Calculated properties

Task: estimate the HSE06 result for a neutral Ba vacancy (next to 3 Ag and 2 Pt) in Ba4PtAg2 (P-1) (35-atom cell).
Answer: electronic DOS in a window of about ±0.4 eV centered on the Fermi energy 0.517 states/eV per atom

Task: estimate the HSE12s result for the (100) facet of Au$_2$GdSi$_2$ (No. 139) (6.3 Å thick) (remark: doubtful: it includes the strain energy of another functional's geometry).
Answer: specific surface energy 1.27 J/m2